Computed values

## ordered In$_{0.875}$Al$_{0.125}$P in Amm2, No. 38
r²SCAN+D3(BJ) results
formation enthalpy: -0.4 eV/atom

## Zr$_{3}$Si$_{5}$C$_{6}$Ge$_{2}$ in P3m1, No. 156
rev-vdW-DF2 results
formation enthalpy: 0.0 eV/atom

## CsRbMgI4 in Cmmm
GGA-PBEsol results
formation enthalpy: -1.5 eV/atom

## HfAu$_{5}$Zn$_{4}$ in P4/mmm, No. 123
MACE-MPA-0 (machine-learned potential) results
formation enthalpy: -0.3 eV/atom

## YGaH$_{6}$ in Fm$\bar{3}$m, No. 225
GGA-PBEsol results
formation enthalpy: 0.0 eV/atom

## YMn2Ga2 in I4/mmm
GGA-PBEsol results
remark: not the ground state
formation enthalpy: -0.3 eV/atom

## Cu$_{6}$Pd$_{2}$Sn$_{3}$Sb in Pmm2, No. 25
MACE-MPA-0 (machine-learned potential) results
formation enthalpy: 0.0 eV/atom

## IrCo$_{6}$Pt$_{5}$ in Cmmm, No. 65
N12 results
remark: doubtful: it includes the strain energy of another functional's geometry
formation enthalpy: 0.0 eV/atom

## Ta$_{2}$V$_{2}$CrRh in P$\bar{1}$, No. 2
GGA-PBEsol results
formation enthalpy: -0.1 eV/atom

## GaAlBSb$_{3}$ in Cm, No. 8, P1 order with 57% unlike pairs
HSE06 hybrid DFT results
formation enthalpy: 0.1 eV/atom

## InBPSb in P222$_{1}$, No. 17
GGA-PBEsol results
formation enthalpy: 0.2 eV/atom

## La$_{2}$Ni$_{4}$AuSi$_{3}$ in P$\bar{4}$m2, No. 115
rSCAN results
remark: doubtful: it includes the strain energy of another functional's geometry
formation enthalpy: -0.7 eV/atom

## TaW$_{2}$N$_{3}$ in R32, No. 155
HSE06 hybrid DFT results
formation enthalpy: -0.4 eV/atom

## MgNiAg$_{4}$Si$_{2}$S$_{8}$ in Amm2, No. 38
SOGGA11 results
remark: doubtful: it includes the strain energy of another functional's geometry
formation enthalpy: -0.3 eV/atom

## TiCo5 in Cm
r2SCAN meta-GGA results
remark: doubtful: it includes the strain energy of another functional's geometry
formation enthalpy: 0.0 eV/atom

## HgBe2SeTe2 in C222
r²SCAN-L results
remark: doubtful: it includes the strain energy of another functional's geometry
formation enthalpy: -0.2 eV/atom

## Cd$_{2}$SnMgO$_{4}$ in Imm2, No. 44
GGA-PBEsol results
formation enthalpy: -1.3 eV/atom

## YFe in P63/mmc
HSE06 hybrid DFT results
formation enthalpy: 0.7 eV/atom

## C$_{4}$H$_{14}$Br$_{2}$CoN$_{2}$O$_{6}$ in P2$_{1}$/c, No. 14
GGA-PBEsol results
formation enthalpy: -0.7 eV/atom

## CsRbP2O5 in P1
MS-PBEl results
remark: doubtful: it includes the strain energy of another functional's geometry
formation enthalpy: -2.0 eV/atom

## Pd5AuCd2 in I4/mmm
SevenNet-l3i5 (machine-learned potential) results
formation enthalpy: -0.3 eV/atom

## Sr$_{2}$TiNbO$_{6}$ in I4/m, No. 87
GGA-PBEsol results
formation enthalpy: -3.1 eV/atom

## In$_{5}$Ga$_{2}$ScN$_{8}$ in P3m1, No. 156
MACE-MPA-0 (machine-learned potential) results
formation enthalpy: -0.3 eV/atom

## RbK2FeF6 in P21/c
PBE+U results
formation enthalpy: -2.9 eV/atom